Simulation summary

LaAg₄Zn₈ (C2/m, #12), neutral carbon in an interstitial position (Cᵢ), 26-atom cell, chemical potentials of the pure elements | vdW-DF (remark: doubtful: it includes the strain energy of another functional's geometry) | E_f: 1.71 eV
orthorhombic TiNiSi (Pnma, #62), neutral silicon vacancy defect (VSi), 24-atom cell, chemical potentials of the pure elements | HSE (remark: doubtful: it includes the strain energy of another functional's geometry) | E_f: 4.08 eV
W3Si5C8 (Cm), neutral W vacancy (site 2 of 3), 32-atom cell, from the pure elements | PET-OMAD-S (machine-learned potential) | E_f: 2.37 eV
Ti3TaRu2 (P4/mmm), neutral Ta-on-Ru antisite, 24-atom cell, from the pure elements | PET-OMat-S (machine-learned potential) | E_f: 2.20 eV
Zr₂Pd₉Ge (P4/mmm, #123), neutral zirconium-on-palladium antisite (ZrPd) (site 4 of 4), 24-atom cell, chemical potentials of the pure elements | SevenNet-0 (machine-learned potential) | E_f: -0.49 eV
InGa₅Sb₆ (R3, #146), neutral gallium interstitial (Gaᵢ), 24-atom cell, chemical potentials of the pure elements | HSE (remark: doubtful: it includes the strain energy of another functional's geometry) | E_f: 1.88 eV
CrGe₂F₆ (P-1, #2), neutral chromium vacancy defect (VCr), 36-atom cell, chemical potentials of the pure elements | r2SCAN+rVV10 (remark: doubtful) | E_f: 0.58 eV
Pd₉Au₂Zn (P4/mmm, #123), neutral nitrogen in an interstitial position (Nᵢ), 24-atom cell, chemical potentials of the pure elements | r²SCAN | E_f: 1.39 eV